Computed values

formula  theory  remark  result
MoS<sub>2</sub> containing 10^18.3 Nb atoms/cm³, grown at 480 °C and anion richness 0 (0 = anion-poor, 1 = anion-rich)  Ours   (r2SCAN)  -  common logarithm of the number of holes per cubic centimeter 17.86; acceptor ionization energy 0.0980 eV; thermodynamic supersaturation -0.296 eV
BAs containing 10^19.62 Be atoms/cm³, grown at 900 °C and anion richness 0.6 (0 = anion-poor, 1 = anion-rich)  HSE (25% exact exchange, 33% in cubic BN) defect energies in mass action  -  common logarithm of the number of holes per cubic centimeter 19.62; log₁₀ solid solubility (cm⁻³) 19.01; thermodynamic supersaturation 0.291 eV
SnO, doped with 10^18.15 cm⁻³ Na, grown at 325 °C with anion share 1 and 10^−2.5 bar of hydrogen, annealed at 275 °C  VASP (PBEsol with hybrid band edges)  hydrogen from H2 or its compound with the anion, whichever gives it the lower chemical potential  common logarithm of the number of holes per cubic centimeter 18.09
ZnSe doped to 10^19.55 cm⁻³ with nitrogen and grown at 900 °C in 10^0 bar of hydrogen with the anion chemical potential a fraction 0 of the way from the anion-poor to the anion-rich limit  Ours   (r2SCAN)  -  common logarithm of the number of holes per cubic centimeter 18.41; log10 of the compensating charge concentration in cm⁻³ 17.53; thermodynamic supersaturation 0.0509 eV
GaAs containing 10^19.8 Mg atoms/cm³, grown at 800 °C and anion richness 0.55 (0 = anion-poor, 1 = anion-rich)  VASP (PBEsol with hybrid band edges)  -  common logarithm of the number of holes per cubic centimeter 19.16; acceptor ionization energy 0.0203 eV; thermodynamic supersaturation 0.283 eV
GaSb, doped with 10^18.95 cm⁻³ Mg, grown at 600 °C with anion share 0.5  HSE (33% exact exchange) defect energies in mass action  -  common logarithm of the number of holes per cubic centimeter 18.95; log10 of the compensating charge concentration in cm⁻³ 13.29; thermodynamic supersaturation -0.145 eV
InAs–GaAs mixed crystal with 47% GaAs and Be impurities at a density of 10^17.3 cm⁻³ (growth conditions: 500 °C, anion share 0.7)  Ours   (r2SCAN)  -  common logarithm of the number of holes per cubic centimeter 17.27; acceptor ionization energy 0.0173 eV; thermodynamic supersaturation -0.503 eV
GaAs, doped with 10^17 cm⁻³ Zn, grown at 875 °C with anion share 0.5  VASP (PBEsol with hybrid band edges)  -  common logarithm of the number of holes per cubic centimeter 16.98; log10 of the compensating charge concentration in cm⁻³ 14.54; log₁₀ solid solubility (cm⁻³) 20.06; thermodynamic supersaturation -1.36 eV
CdTe containing 10^18 P atoms/cm³, grown at 900 °C and anion richness 0.25 (0 = anion-poor, 1 = anion-rich)  VASP (PBEsol)  -  common logarithm of the number of holes per cubic centimeter 17.87; acceptor ionization energy 0.0498 eV; log10 of the compensating charge concentration in cm⁻³ 15.88; thermodynamic supersaturation -0.519 eV
GaAs containing 10^17 Sn atoms/cm³, grown at 600 °C and anion richness 0 (0 = anion-poor, 1 = anion-rich)  VASP (PBEsol with hybrid band edges)  -  common logarithm of the number of holes per cubic centimeter 16.25; acceptor ionization energy 0.107 eV; log10 of the compensating charge concentration in cm⁻³ 16.53; log₁₀ solid solubility (cm⁻³) 18.19; thermodynamic supersaturation -0.211 eV
ZnTe containing 10^19.42 P atoms/cm³, grown at 600 °C and anion richness 0.3 (0 = anion-poor, 1 = anion-rich)  Ours   (r2SCAN)  -  common logarithm of the number of holes per cubic centimeter 19.42; acceptor ionization energy 0.0447 eV; thermodynamic supersaturation -0.142 eV
ZnTe containing 10^20.7 Cu atoms/cm³, grown at 1000 °C and anion richness 0.9 (0 = anion-poor, 1 = anion-rich)  HSE (33% exact exchange) defect energies in mass action  -  common logarithm of the number of holes per cubic centimeter 20.17; log10 of the compensating charge concentration in cm⁻³ 19.42; log₁₀ solid solubility (cm⁻³) 20.91; thermodynamic supersaturation -0.0341 eV
CuInSe2, doped with 10^17.2 cm⁻³ Zn, grown at 850 °C with anion share 1 and copper share 1  VASP (PBEsol with hybrid band edges)  -  common logarithm of the number of holes per cubic centimeter 17.73; acceptor ionization energy 0.0386 eV; thermodynamic supersaturation -1.05 eV
GaAs, doped with 10^19.08 cm⁻³ Be, grown at 800 °C with anion share 0.7 and 10^−1 bar of hydrogen, annealed at 475 °C  VASP (PBEsol with hybrid band edges)  -  common logarithm of the number of holes per cubic centimeter 19.08; acceptor ionization energy 0.0202 eV; log10 of the compensating charge concentration in cm⁻³ 16.48; thermodynamic supersaturation -0.496 eV
CdTe–ZnTe mixed crystal with 50% ZnTe and P impurities at a density of 10^17.3 cm⁻³ (growth conditions: 600 °C, anion share 0.1)  Ours   (r2SCAN)  -  common logarithm of the number of holes per cubic centimeter 17.24; acceptor ionization energy 0.0472 eV; thermodynamic supersaturation -0.813 eV
aluminum-doped 4H-SiC with a doping concentration of 10^18.3 cm⁻³, annealed at 1200 °C after growth at 1700 °C, an anion share of 1 and a hydrogen pressure of 10^−1 bar  Ours   (r2SCAN)  hydrogen from H2 or its compound with the anion, whichever gives it the lower chemical potential  common logarithm of the number of holes per cubic centimeter 17.67; thermodynamic supersaturation -1.34 eV